| crystal | case | theory | remark | theoretical mean energy of the third-lowest minority-spin impurity band in the gap (above the valence band edge) [eV] | theoretical bottom of the third-lowest minority-spin impurity band in the gap (above the valence band edge) [eV] | theoretical top of the third-lowest minority-spin impurity band in the gap (above the valence band edge) [eV] | filling of the third-lowest minority-spin impurity band in the gap [%] | share on Be of the third-lowest minority-spin impurity band in the gap [%] | share on Be's neighbors of the third-lowest minority-spin impurity band in the gap [%] |
|---|---|---|---|---|---|---|---|---|---|
| 4H-SiC (P63mc) with Be on 6.25% of the C sites (3.0×10²¹ cm⁻³) | periodic array of neutral dopants, site beside 4 Si (quasi-cubic), at the undoped r2SCAN lattice, site symmetry 3m, no spin-orbit coupling | TASK on r2SCAN geometries | not checked against measurements; another form is close in energy, and other methods may prefer it; the valence band edge is ill-defined | 1.70 | 0.89 | 2.49 | 6.0 | 29 | 37 |